Q: What does HSE06-D3(BJ)//r2SCAN+rVV10 with a CCSD(T) cluster correction give for the reaction Ga(CH3)3(g) + H* → Ga(CH3)2* + CH4(g) (exchange with a surface group; the two bonds swap partners) at a surface Si atom on Si(001)-2×1 with H termination (A_cell = 2.36 nm²) (remark: not checked against measurements)?
A: The activation barrier (from the adsorbed state) is 1.31 eV, the transition-state energy (relative to the separated reactants) is 0.80 eV, the reverse barrier (from the adsorbed products) is 1.94 eV and the overall barrier (largest rise from any state to a later one, desorption included) is 1.31 eV.

Task: estimate the ωB97M-V//r2SCAN+rVV10 result for the reaction C6H5S* + H2O → PhSH + OH* at a full inhibitor layer of benzenethiol (bound by PhSH + OH* → C6H5S* + H2O; 4.2 per nm²) on non-crystalline HfO₂ with 6.7 surface OH groups per square nanometer (in-plane cell area 1.19 nm²) (remark: r2SCAN+rVV10 missed its lab check on layers' densities and losses; a higher saddle may lie on the way; an unconfirmed saddle; one patch of a glass that a learned potential made; the top comes before the co-reactant splits).
Answer: activation barrier (from the adsorbed state) 1.38 eV and transition-state energy (relative to the separated reactants) 0.24 eV

Task: estimate the rev-vdW-DF2 on r2SCAN+rVV10 geometries result for the reaction Si-Si + H2 → Si-H + H-Si of one molecule with one Si-Si bond in hydrogenated amorphous silicon (a-Si:H) containing 10% hydrogen (H₁₂Si₁₀₈ supercell) (mean of representative bonds, n = 3) (remark: barely checked against measurements; a learned potential made the glass; probably about 0.2 eV too low, to judge by coupled cluster on molecules).
Answer: activation barrier (from the molecule's lowest state beside the bond) 1.74 eV

Task: estimate the HSE06-D3(BJ)//r2SCAN+rVV10 result for the reaction SiH3* + H* → SiH4(g) (recombinative desorption) at an adatom and the nearest rest atom (N-SiH3 and Ga-H) on otherwise H-capped (2×2) GaN(0001) bearing adatoms of nitrogen (in-plane supercell area 1.05 nm²) (remark: r2SCAN+rVV10 missed its lab check on barriers).
Answer: activation barrier 3.09 eV, reverse barrier (from the adsorbed products) 0.00 eV and overall barrier (largest rise from any state to a later one, desorption included) 3.70 eV

Q: What does r2SCAN+rVV10 give for the reaction Ge (second layer) + Si (top layer) → Ge (top layer) + Si (second layer) (direct exchange between the top two layers; the two bonded atoms swap places directly, with no adatom or vacancy to help) on clean silicon (001) surface with a 2×1 reconstruction (in-plane supercell area 2.36 nm²) (remark: not checked against measurements; a bare dimer is flat rather than buckled in some state)?
A: The activation barrier is 1.66 eV and the reverse barrier is 1.81 eV.

Task: estimate the rev-vdW-DF2//r2SCAN+rVV10 result for the reaction N-H* + Ru(PhEt)(Et-chd) → N-Ru(Et-chd)(PhEt·H)* (Ru(PhEt)(Et-chd) = (1-ethyl-1,4-cyclohexadiene)(ethylbenzene)ruthenium) at a full inhibitor layer of acetic acid (bound by AcOH + NH2* → C2H3O2* + NH3; 4.3 per nm²), less one molecule per cell, on NH₂/NH-terminated amorphous Si₃N₄ (4.3 NH₂/nm², 4.3 NH/nm²) (in-plane cell area 1.16 nm²) (remark: not checked against measurements; a spectator ligand has slipped on or left its metal; an unconfirmed saddle; crowded by its periodic images; its edge-sharing tetrahedra may be unusually reactive; one patch of a glass that a learned potential made; the slab has a lower form).
Answer: activation barrier (from the adsorbed state) 2.71 eV

Q: What does HSE06-D3(BJ)//r2SCAN+rVV10 give for the reaction O-H* + Ru(PhEt)(Et-chd) → O-Ru(PhEt)(Et-chd·H)* (Ru(PhEt)(Et-chd) = (1-ethyl-1,4-cyclohexadiene)(ethylbenzene)ruthenium) at a full inhibitor layer of trimethoxy(propyl)silane (bound by Si(nPr)(OMe)3 + H* → SiC5H13O2* + CH4O; 2.8 per nm²) on non-crystalline SiO₂ with 4.1 surface OH groups per square nanometer (in-plane cell area 1.45 nm²) (remark: not checked against measurements; a structure isn't fully relaxed; crowded by its periodic images; from a constrained structure, not a true saddle; one patch of a glass that a learned potential made; the slab has a lower form)?
A: The activation barrier (from the adsorbed state) is 6.34 eV.

Q: What does r2SCAN+rVV10 give for the reaction RuCp2 → C10H9Ru* + H* (by C-H scission, on the surface's metal atoms; RuCp2 = bis(cyclopentadienyl)ruthenium) at a full inhibitor layer of bis(dimethylamino)dimethylsilane (bound by SiMe2(NMe2)2 → SiC4H12N* + C2H6N*; 1.1 per nm²) on pristine TiN(100) (in-plane cell area 1.78 nm²) (remark: not checked against measurements; its electronic state is in doubt)?
A: The activation barrier (from the adsorbed state) is 1.82 eV.

Q: What does RPBE//r2SCAN+rVV10 give for the reaction CH3* + H* → CH2* + H2(g) (elimination from an adsorbed fragment; the group's H leaves with the other site's H, and its C atom bonds to that site) at an atom of a step's edge and a top atom bonded to it (Si-CH3 and C-H) on 4H-SiC(000-1) with bilayer-height steps and H termination away from the reaction site (in-plane supercell area 2.62 nm²) (remark: not checked against measurements)?
A: The activation barrier is 4.40 eV and the reverse barrier (from the adsorbed products) is 1.46 eV.

Task: estimate the rev-vdW-DF2//r2SCAN+rVV10 result for the reaction O-H* + O-SiMe2(NMe2)* → (O)2SiMe2* + HNMe2 (later ligand exchange; following O-H* + SiMe2(NMe2)2 → O-SiMe2(NMe2)* + HNMe2; the grafted Si is bonded to one O of the surface) on non-crystalline InGaZnO₄ with 6.9 surface OH per nm² (in-plane supercell area 1.16 nm²) (remark: r2SCAN+rVV10 missed its lab check on barriers; a higher saddle may lie on the way; may be largely strain; one patch of a glass that a learned potential made; the saddle covers only part of the step).
Answer: activation barrier 1.07 eV

Q: What does r2SCAN+rVV10 give for the reaction PhSH → SPh* + H* (by S-H scission; PhSH = benzenethiol) on amorphous Al2O3 with 7.2 OH per nm² (1.11 nm² cell) (remark: this method missed its lab check on barriers; one patch of a glass that a learned potential made; the slab has a lower form)?
A: The activation barrier (from the adsorbed state) is 0.73 eV and the transition-state energy (relative to the separated reactants) is -0.34 eV.

Q: What does optB88-vdW//r2SCAN+rVV10 give for the reaction HfCp(OMe)3 → Hf(C5H5)(OMe)2* + OMe* (HfCp(OMe)3 = (cyclopentadienyl)trimethoxohafnium) on non-crystalline Ta₂O₅ with 4.7 surface OH groups per square nanometer (in-plane cell area 1.27 nm²) (remark: r2SCAN+rVV10 missed its lab check on barriers; crowded by its periodic images; includes a rearrangement of the surface; one patch of a glass that a learned potential made; the saddle may be that of another motion; the slab has a lower form)?
A: The activation barrier (from the adsorbed state) is 0.46 eV.

Q: What does r2SCAN+rVV10 give for the reaction In(CH3)3(g) + NH2* → NH(In(CH3)2)* + CH4(g) (exchange with a surface group; the two bonds swap partners) at a surface Al atom on otherwise unpassivated AlN(10-10) surface (neighbouring N capped by H, 1.23 nm² simulation cell) (remark: not checked against measurements; the reference surface relaxed to a lower form; the surface rearranged as it relaxed)?
A: The activation barrier (from the adsorbed state) is 1.77 eV and the transition-state energy (relative to the separated reactants) is -0.69 eV.

Task: estimate the r2SCAN+rVV10 result for the reaction Ru(EtCp)2 → C14H17Ru* + H* (by C-H scission; Ru(EtCp)2 = bis(ethylcyclopentadienyl)ruthenium) on bare WC(0001), ending in W (in-plane cell area 0.88 nm²) (remark: this method missed its lab check on barriers; crowded by its periodic images; the adsorbed molecule has a nearly broken bond).
Answer: activation barrier (from the adsorbed state) 0.57 eV

Task: estimate the rev-vdW-DF2//r2SCAN+rVV10 result for the etch step *AlCl + *Cl → AlCl2(g) (the Al is an adatom, and takes Cl from the terrace) on NiAl(110) at a terrace Cl density of 4.3 per nm² (0.92 nm² slab cell) (remark: not checked against measurements; a higher saddle may lie on the way).
Answer: activation barrier 0.04 eV and reverse barrier (from the adsorbed products) 0.51 eV

Task: estimate the ωB97M-V//r2SCAN+rVV10 result for the reaction OH* + MeSO3H → O3SMe* + H2O (surface group's replacement) on hydroxylated bixbyite Y2O3(111), with 3.1 bridging OH per nm² (1.94 nm² cell) (remark: not checked against measurements; a barrierless path may exist; a higher saddle may lie on the way; a lower path may exist; the product isn't quite the equation's; the saddle covers only a later part of the step; the saddle may be that of another motion).
Answer: activation barrier (from the start of the path) 0.00 eV, transition-state energy (relative to the separated reactants) -1.85 eV, reverse barrier (from the adsorbed products) 0.82 eV and overall barrier (largest rise from any state to a later one, desorption included) 1.05 eV

Task: estimate the RPBE//r2SCAN+rVV10 result for the reaction SiMe3(OMe) → SiMe3* + OMe* (SiMe3(OMe) = methoxytrimethylsilane) on bare (111) face of copper (in-plane cell area 0.88 nm²) (remark: r2SCAN+rVV10 missed its lab check on barriers).
Answer: activation barrier (from the adsorbed state) 1.91 eV and transition-state energy (relative to the separated reactants) 2.51 eV

Q: What does r2SCAN+rVV10 give for the reaction C5H14NSi* + H2O → SiMe3(NMe2) + OH* at a full inhibitor layer of (dimethylamino)trimethylsilane (bound by SiMe3(NMe2) → SiC5H14N* + ½ H2; 2.0 per nm²) on bare (110) face of tungsten (in-plane cell area 1.48 nm²) (remark: this method missed its lab check on layers' densities and losses)?
A: The activation barrier (from the adsorbed state) is 0.61 eV, the transition-state energy (relative to the separated reactants) is 0.29 eV, the reaction energy (from the separated reactants to the adsorbed products) is -0.66 eV, the reaction energy (from the separated reactants to the separated products) is 0.43 eV, the reaction energy (from the separated reactants to the separated products, with the surface annealed) is 0.10 eV and the desorption energy of the gaseous product is 1.09 eV.

Task: estimate the RPBE//r2SCAN+rVV10 result for the reaction BH3(g) → BH2* + H* (dissociative adsorption) at the two atoms of one dimer (bare Ge and bare Ge) on clean Si₀.₇₅Ge₀.₂₅(001)-(2×1) surface of a layer commensurate with the silicon lattice (−1.0% in-plane strain) (in-plane supercell area 2.36 nm²) (remark: r2SCAN+rVV10 missed its lab check on barriers; one random arrangement of the alloy).
Answer: activation barrier (from the adsorbed state) 0.18 eV, transition-state energy (relative to the separated reactants) -0.75 eV and reverse barrier 0.09 eV

Q: What does RPBE//r2SCAN+rVV10 give for the reaction RuCpEt(CO)2 → C9H9O2Ru* + H* (by C-H scission; RuCpEt(CO)2 = dicarbonyl(cyclopentadienyl)(ethyl)ruthenium) on bare (111) face of platinum (in-plane cell area 1.07 nm²) (remark: r2SCAN+rVV10 missed its lab check on barriers; its electronic state is in doubt)?
A: The activation barrier (from the adsorbed state) is 0.83 eV and the transition-state energy (relative to the separated reactants) is 1.01 eV.

Q: What does RPBE//r2SCAN+rVV10 give for the reaction SiH2Cl* → SiHCl* + H* (decomposition of an adsorbed fragment; the group's H moves to a surface Si atom that is three or more bonds from its site, and its Si atom bonds to a surface Si atom that is two bonds from its site) at the two atoms of one dimer (Si-SiH2Cl and Si-Cl) on otherwise clean silicon (001)-2×1 surface with one phosphorus atom just beneath the site (in-plane supercell area 2.36 nm²) (remark: r2SCAN+rVV10 missed its lab check on barriers; a bare dimer is flat rather than buckled in some state; a spin crossing wasn't calculated; its electronic state is in doubt)?
A: The activation barrier is 0.98 eV and the reverse barrier is 1.06 eV.

Task: estimate the rev-vdW-DF2//r2SCAN+rVV10 result for the reaction O-H* + WF6 → O-WF5* + HF (first ligand exchange) on Ge(100)-2×1 covered by OH and H (one each per dimer), same-side OH arrangement along the dimer row (in-plane supercell area 1.28 nm²) (remark: r2SCAN+rVV10 missed its lab check on barriers).
Answer: activation barrier (from the adsorbed state) 0.74 eV, transition-state energy (relative to the separated reactants) 0.04 eV, reverse barrier (from the adsorbed products) 1.24 eV and overall barrier (largest rise from any state to a later one, desorption included) 0.74 eV

Task: estimate the RPBE//r2SCAN+rVV10 result for the reaction Hf(OiPr)4 → C12H27HfO4* + H* (by C-H scission; Hf(OiPr)4 = tetraisopropoxohafnium) on bare (110) face of molybdenum (in-plane cell area 1.54 nm²) (remark: r2SCAN+rVV10 missed its lab check on barriers).
Answer: activation barrier (from the adsorbed state) 0.82 eV and transition-state energy (relative to the separated reactants) 1.03 eV

Task: estimate the RPBE//r2SCAN+rVV10 result for the reaction aniline → C6H6N* + H* (by C-H scission, on the surface's metal atoms) on bare tetragonal W2N(001), of the β-Mo2N type (1.46 nm² cell) (remark: r2SCAN+rVV10 missed its lab check on barriers; its electronic state is in doubt; the slab has a lower form).
Answer: activation barrier (from the adsorbed state) 0.79 eV and transition-state energy (relative to the separated reactants) -0.49 eV